Computed values

NiPd2IrGe2(010) slab (P21/m), 7.5 Å thin film; rVV10; mean density of states in a window of roughly ±0.2 eV centred on E_F 0.512 states/eV per atom